Simulation summary

Calculations on InAu5Mn (P4/mmm) with r2SCAN meta-GGA yield a density of electronic states g(E) within roughly 0.4 eV on either side of the Fermi level of 0.377 states/eV per atom, a spin polarization around the Fermi energy of -15.71 % and a maximum site-projected spin moment of 4.467 μB.
Calculations on Au substituting for Pt (next to 2 Ga, 8 Pt and 2 Ti) in TiPt6Ga (P4/mmm) (1 in 24) with HISS yield a density of electronic states g(E) within roughly 0.4 eV on either side of the Fermi level of 0.338 states/eV per atom.
Calculations on Yb3Si5 (P31m) with HSE06 hybrid DFT yield a density of electronic states g(E) within roughly 0.4 eV on either side of the Fermi level of 0.380 states/eV per atom.
With DFT-LDA, we obtain for orthorhombic Al6Mn a density of electronic states g(E) within roughly 0.4 eV on either side of the Fermi level of 0.334 states/eV per atom.
With HSE06 hybrid DFT, we obtain for AgSr2 (C2/m) a density of electronic states g(E) within roughly 0.4 eV on either side of the Fermi level of 0.676 states/eV per atom.
With HSE06 hybrid DFT, we obtain for Ti4Sr4O11 (Pmm2) a density of electronic states g(E) within roughly 0.4 eV on either side of the Fermi level of 0.150 states/eV per atom, a spin polarization around the Fermi energy of 60.32 % and a maximum site-projected spin moment of 0.286 μB.
With GGA-PBEsol, we obtain for Zr_Sc in Co3Hf2Sc2 (R-3m) (1 of 8 replaced) a density of electronic states g(E) within roughly 0.4 eV on either side of the Fermi level of 0.707 states/eV per atom.
With HSE06 hybrid DFT, we obtain for ordered HfAs0.5P0.5 (R3m) a density of electronic states g(E) within roughly 0.4 eV on either side of the Fermi level of 0.135 states/eV per atom.
Calculations on neutral V_Sn in Sn3CoIr2Sc3 (P-62m) (27-atom supercell) with HSE12s yield a density of electronic states g(E) within roughly 0.4 eV on either side of the Fermi level of 0.287 states/eV per atom, a spin polarization around the Fermi energy of 8.08 %, a M_tot per cell of 4.663 μB and a maximum site-projected spin moment of 1.956 μB.
Calculations on CaMgIn (I4/mmm) with DFT-LDA yield a density of electronic states g(E) within roughly 0.4 eV on either side of the Fermi level of 0.653 states/eV per atom.
Calculations on IrRu7Si8 (Fmmm) with r²SCAN+SOC (remark: doubtful) yield a density of electronic states g(E) within roughly 0.4 eV on either side of the Fermi level of 0.345 states/eV per atom.
With vdW-DF-cx, we obtain for neutral V_Ir in InIrO4 (I41md) (24-atom supercell) a density of electronic states g(E) within roughly 0.4 eV on either side of the Fermi level of 0.556 states/eV per atom.